Task: estimate the HISS result for a freestanding sheet of Hf2TiS5Se (Cm) (3-layer slab).
Answer: electron affinity χ 5.25 eV

Q: What does HSE12 give for the (10-10) surface of Y3RhIn2Al3 (P-62m) (6.2 Å film) (remark: doubtful: it includes the strain energy of another functional's geometry)?
A: The specific surface energy is 1.29 J/m2.

Task: estimate the AM05 result for β-hafnium molybdate (C2/c).
Answer: calculated largest energy gap near the Fermi level 2.926 eV and calculated HOMO-LUMO energy gap ΔEHL 2.926 eV

Task: estimate the DFT-HSE06 result for the ZrTi2V2N5 (110) surface (I4/mmm) (4.2 Å thick) (remark: doubtful: it includes the strain energy of another functional's geometry).
Answer: specific surface energy 1.17 J/m2

Q: What does DFT-r2SCAN give for neutral gallium on the palladium site (Ga_Pd) in MgRhPdGa (F-43m) (32-atom supercell)?
A: The D(E) averaged from about 0.4 eV below to about 0.4 eV above EF is 0.412 states/eV per atom.

Q: What does DFT-r2SCAN give for the (110) surface of Y3ScAl4 (P4/mmm) (9.9 Å film)?
A: The vacuum work function is 3.26 eV.

Task: estimate the DFT-PBEsol result for neutral silicon on the gallium site (Si_Ga) (4-fold site) in La2Pd4Ga3Si (C222) (relative to the pure elements, supercell of 30 atoms).
Answer: E_form -0.27 eV

Task: estimate the M11-L result for CsRbHgF6 (P3m1) (remark: doubtful: the average over energy may be far from the value at the Fermi level itself, and can even change the other way).
Answer: D(E) averaged from about 0.4 eV below to about 0.4 eV above EF 0.606 states/eV per atom